Computed values

Q: What does RPBE-D3//r2SCAN+rVV10 give for adsorbed WF<sub>6</sub> on an isolated S-deficient MoS<sub>2</sub> monolayer, one out of every 16 upper-face S atoms being absent (molecular adsorption, coverage 0.72 nm⁻²) (remark: not checked against measurements)?
A: The adsorption energy, defined as E(adsorbate/surface) − E(surface) − E(free adsorbate) is -0.38 eV.

Q: What does PBEsol give for La<sub>2</sub>TeI<sub>2</sub> (space group R-3m, rhombohedral) (r2SCAN-relaxed structure) (remark: without dispersion, so weakly bound layers or chains may lie too far apart)?
A: The v<sub>F</sub> (Fermi-surface average) is 4.33 ×10⁵ m/s.

Task: estimate the LAK on r2SCAN geometries result for an O atom (bonded to 1 Ga and 3 Zn; 4.00 Å from the defect) at interstitial H (charge -1; as H on metal; nearest metals Ga at 1.6 Å, Ga at 1.8 Å, Ga at 2.6 Å, Zn at 2.7 Å and Zn at 3.4 Å) in amorphous InGaZnO4 of low density (5.24 g/cm³) (remark: such values missed their lab check; a learned potential made the glass; usually not the lowest form at this charge).
Answer: ¹⁷O C_Q 2.28 MHz

Task: estimate the r2SCAN + Boltzmann transport with a constant mean free path result for LaPtSn (space group P-62m) (r2SCAN structure) (remark: not checked against measurements).
Answer: three-axis average of the transverse orbital MR at a field-mean free path product of 100 T nm 1.2 %, three-axis average of the transverse orbital MR at a field-mean free path product of 1000 T nm 51 %, orbital Δρ/ρ (B ∥ I, three-axis average, Bℓ = 100 T nm) 0.26 % and orbital Δρ/ρ (B ∥ I, three-axis average, Bℓ = 1000 T nm) 5.3 %

Q: What does HSE06 give for P on Al's site in CuAu-ordered GaAlAs2 (space group P-4m2) (an ordered alloy)?
A: The nearest-neighbour P–As distance, charge state +2 is 2.37 angstrom, the P dopant offset from the lattice site at q = +2 is 0.01 angstrom, the nearest-neighbour P–As distance, charge state 0 is 2.34 angstrom and the P dopant offset from the lattice site at q = 0 is 1.34 angstrom.

Task: estimate the LDA result for wurtzite GaN with Y on 8.33% of the cation sites ((0001) film at -3% biaxial strain, one quasi-random Ga44Y4N48 cell) (remark: not checked against measurements).
Answer: low-frequency dielectric constant for E ⊥ c, clamped cell 9.76 and static dielectric tensor component ε<sub>33</sub> at fixed strain 11.12

Q: What does r2SCAN+rVV10 give for Hf<sub>0.5</sub>Zr<sub>0.5</sub>O<sub>2</sub> (polar orthorhombic Pca2₁) doped with Ba on 9.38% of the cation sublattice and charge-balanced by vacancies on 4.69% of O sites (no applied stress, one SQS realization with cell contents Zr<sub>15</sub>Hf<sub>14</sub>Ba<sub>3</sub>O<sub>61</sub>) (remark: a more distorted form of the stress-free polar phase is lower)?
A: The mean static dielectric constant at fixed strain is 26.2, the static dielectric constant along the long a axis at fixed strain is 22.5, the clamped static relative permittivity along b is 24.2 and the static dielectric tensor component ε<sub>33</sub> at fixed strain, with 3 along the polar axis c is 32.0.

Task: estimate the B2GP-PLYP-D3(BJ)//ωB97X-D3(BJ) result for the SiH<sub>2</sub>(NiPr<sub>2</sub>) + H channel of gas-phase SiH<sub>3</sub>(NiPr<sub>2</sub>) dissociation (remark: not checked against measurements).
Answer: bond dissociation energy (BDE) at 0 K 3.68 eV

Task: estimate the r2SCAN+rVV10 result for (001)-oriented polar orthorhombic Hf<sub>0.5</sub>Zr<sub>0.5</sub>O<sub>2</sub> (space group Pca2_1) between short-circuited (110)-oriented tungsten electrodes (8 cation planes, ordered cation sublattice, film's in-plane lattice imposed on bcc W, abrupt monodomain model, top interface with La on all outermost cation sites and a deficit of 1/2 O per such site, P (from cubic fluorite) pointing toward the bottom interface) (remark: not checked against measurements).
Answer: zero-field P<sub>z</sub> of the mid-film structure (cubic fluorite reference) 53.1 μC/cm², dielectric displacement at the film centre 52.2 μC/cm², relative change in out-of-plane lattice spacing from bulk to film center at the same in-plane lattice 0.0 % and average out-of-plane polar off-centering of cations relative to anions in the bulk 0.29 angstrom

Task: estimate the DD-PBE0 result for substitutional hydrogen on an oxygen site, H_O, in amorphous indium gallium zinc oxide (In:Ga:Zn = 5:1:3) (n-type limit (E<sub>F</sub> at the CBM), references ½O<sub>2</sub> and ½H<sub>2</sub>) (remark: a learned potential made the glass; not checked against measurements).
Answer: formation energy spread (1σ) over sites at charge +1 0.37 eV

Q: What does ωB97M-V/SMD//B3LYP-D4 give for the intermediate in the aqueous cleavage of the Ga-O bond of Ga(OH)2(H2O)-OZn(OH)(H2O)2 (a cluster model of an oxide of In, Ga, Zn or Sn, such as IGZO or ITO) by HF with H3O⁺ (3 further explicit waters, etchant at 1 mol/L, its parts already together, a path on which the metal first binds the new group; at this point: with the bond whole and a new group other than water on the metal)?
A: The WBI of the Ga–O bond to the leaving group is 0.60, the IAO partial charge of the central Ga is 1.40 e, the leaving-oxygen IAO charge is -0.94 e and the Wiberg bond order of the new Ga–F bond is 0.53.

Q: What does scalar-relativistic Hartree-Fock give for an isolated pair of neutral Be and Xe atoms (lowest electronic state found, relative to the separate atoms) (remark: not checked against measurements)?
A: The interaction energy at a separation of 0.125 Å is 9851.7 eV, the interaction energy at a separation of 0.15 Å is 7202.6 eV, the interaction energy at a separation of 0.2 Å is 4248.7 eV, the interaction energy at a separation of 0.25 Å is 2677.0 eV, the interaction energy at a separation of 0.3 Å is 1774.6 eV and the interaction energy at a separation of 0.35 Å is 1237.1 eV.